DFT results

compound; space group; system; expt.; functional; remark; result
MgScCu2; Fm-3m; (110) surface, 4.5 Å film; -; r2SCAN meta-GGA; -; work function Φ 3.6 eV
(010) Ba2N2At surface; No. 15; 4.4 Å slab; -; HISS; doubtful: it includes the strain energy of another functional's geometry; surface energy γ 0.4 J m⁻²
ordered Zr0.6Ti0.4S2; No. 2; N(S) (site 3 of 5), on 1 of 20 sublattice sites; -; MS-B86bl; -; "calculated largest E_g near the Fermi energy 0.622 eV; calculated HOMO-LUMO energy gap ΔE_HL 0.000 eV"
X1-Lu2SiO5; -; Nb(Lu) (site 2 of 2), on 1 of 8 sublattice sites; -; HSE06 hybrid DFT; -; substitution energy 4.5 eV
SrHI; No. 129; freestanding sheet, 2L; -; DFT-LDA; -; ionization potential (IP) 6.5 eV
Cd5SeTe4; I-4m2; (100) surface, 9.1 Å film; -; r2SCAN meta-GGA; -; surface energy γ 0.3 J m⁻²
Sn2SSe2Te; No. 44; -; -; r2SCAN meta-GGA; -; formation energy from the elements -0.4 eV per atom
MgCd2S3; Cmc21; (010) surface, 7.1 Å film; -; HSE12s; -; calculated E_g^dir 3.195 eV
alpha-P3N5; No. 15; S(N) (site 3 of 3), on 1 of 30 sublattice sites; -; HSE06 hybrid DFT; -; "lattice parameter a 8.188 Å; b-axis length 5.859 Å; c 9.202 Å; average distance from the impurity site to the 3 nearest atoms 2.179 Å; relative change in mean atomic volume 1.035 %"
Ir3Si2; P-3m1; (11-20) surface, 4.0 Å film; -; r2SCAN meta-GGA; -; work function Φ 5.2 eV
Fe3Ir8; -; (100) thin film, ~8 Å thick ({510} of the parent cubic lattice), outermost Ir replaced by Pt; -; HSEsol; -; calculated electronic band gap 0.0 eV
TiRu3Al2; P4/mmm; neutral Ru vacancy (next to 8 Al), 24-atom cell; -; HSEsol; doubtful; average DOS within approximately ±0.4 eV of the Fermi level 0.366 states/eV per atom
Ca2SnTe3; No. 71; -; -; GGA-PBEsol; -; bulk modulus 42 GPa
YSc2InN4; No. 65; neutral In(Sc), supercell size: 32 atoms; -; HSE06 hybrid DFT; -; "calculated largest E_g near the Fermi energy 1.995 eV; calculated HOMO-LUMO energy gap ΔE_HL 1.995 eV"
BaAuZn2Ge; No. 107; neutral V(Zn), supercell size: 25 atoms; -; r2SCAN+SOC; -; average DOS within approximately ±0.4 eV of the Fermi level 0.345 states/eV per atom
tetragonal SiS2; I-42d; Re substituting for Si, 1 in 8; -; r2SCAN0; -; "calculated HOMO-LUMO energy gap ΔE_HL 2.661 eV; M_tot per cell 1 μB; largest local magnetic moment (spin contribution) 0.756 μB"
(001) Co4AgSe8 surface; No. 216; 5.0 Å slab; -; r2SCAN+rVV10; -; average DOS within approximately ±0.2 eV of the Fermi level 0.889 states/eV per atom
MgFe2; No. 194; -; -; GGA-PBEsol; -; "transverse acoustic velocity v_T in polycrystalline form 3.580 km s⁻¹; Θ_D (elastic) 492.6 K"
(110) AuCu4 surface; No. 87; 8.3 Å slab; Cu0.8Au0.2 (alloy): mean surface energy 1.16 J/m² (1123 K); r2SCAN meta-GGA; -; surface energy γ 1.7 J m⁻²
(010) CuAlSeTe surface; No. 9; 8.2 Å slab; -; WC; -; ionization potential (IP) 5.0 eV
β-CaB2H8; No. 84; Ge(B), on 1 of 8 sublattice sites; -; DD-RSH-CAM; -; "calculated largest E_g near the Fermi energy 4.068 eV; calculated HOMO-LUMO energy gap ΔE_HL 3.099 eV; M_tot per cell 1 μB; largest local magnetic moment (spin contribution) 0.133 μB"
CaPd6As4; No. 187; Si(As) (9-fold site), on 1 of 12 sublattice sites; -; HSE06 hybrid DFT; -; average DOS within approximately ±0.4 eV of the Fermi level 0.397 states/eV per atom
FrTlCl3; -; (110) thin film, about 8 Å thick, with bromine in place of the outermost chlorine; -; HSE06 hybrid DFT; -; calculated E_g^dir 2.713 eV
In2Au4BiSb; Amm2; -; -; GGA-PBEsol; -; average DOS within approximately ±0.4 eV of the Fermi level 0.379 states/eV per atom